Simulation summary

[HSE06] YbHAt [P4/nmm]: computed layer band gap = 2.69 eV
[r2SCAN+rVV10] Sn2Te3 [R-3m]: computed layer band gap = 0.00 eV
[HSE06] Ca2SeBr2 [P-3m1]: computed layer band gap = 4.34 eV
[HSE06] Ge3S2Cl2 [C2/m]: computed layer band gap = 2.28 eV
[HSE06] UGeSe4 [P2/m]: computed layer band gap = 0.93 eV
[r2SCAN+rVV10] BaCa3Pd [I4mm]: computed layer band gap = 0.00 eV
[r2SCAN+rVV10] Pb2CdO2IBr [Cm]: computed layer band gap = 3.04 eV, computed layer least direct gap = 3.06 eV, computed layer band gap with spin-orbit coupling = 2.62 eV
[HSE06] RhPoAt [C2/m]: computed layer band gap = 1.21 eV
[HSE06] NiO2 [P-3m1]: computed layer band gap = 3.24 eV
[r2SCAN+rVV10] BiSiTe3 [P-31m]: computed layer band gap = 1.73 eV, computed layer least direct gap = 2.01 eV, computed layer band gap with spin-orbit coupling = 0.97 eV
[r2SCAN+rVV10] C2H6O6P2Pu [P21/c]: computed layer band gap = 1.39 eV, computed layer least direct gap within one spin = 1.40 eV, computed layer band gap with spin-orbit coupling = 1.27 eV
[r2SCAN+rVV10] HfVTe4 [P2/m]: computed layer band gap = 0.00 eV